MACE-MPA-0 (machine-learned potential) gives Ti$_2$Nb$_2$VN$_5$ (R3m, rhombohedral) (+0.5% biaxial strain in the (0001) plane) a strain energy E$_s$ of 0.496 meV atom⁻¹ and an avg. in-plane stress (+ = tension) of 1.556 GPa.

PBEsol predicts that delta-H$_3$AlO$_3$ has a calculated lowest direct band-gap energy E$_{dir}$ of 5.644 eV.

PET-OMat-S (machine-learned potential) predicts that Ga$_6$N$_5$As (Cm, monoclinic) (remark: without LO-TO splitting) has a highest phonon wavenumber at q = 0 (without LO–TO splitting) of 623 cm⁻¹.

MS2 gives Hf$_2$ZrTiO$_8$ (Cmm2, orthorhombic) (-3% uniaxial strain along [100], other dimensions held) a hole conductivity effective mass (directional harmonic mean) of 1.983 m0.